[HSE06@PBE] SiSn (space group P63mc), at 2 GPa: calculated smallest direct gap = 1.039 eV
[PBE+U] In2CrMnO6 (space group P21/c): magnetic moment = 0.70 μB per atom